Simulation summary

Formula  Space group  Theory  Result
AuBaS6  P-1  HSE06  sizes of the largest moments within atomic spheres (S) 0.11 μB
CsPt(SO4)2  P-1  HSE06  sizes of the largest moments within atomic spheres (Pt) 0.45 μB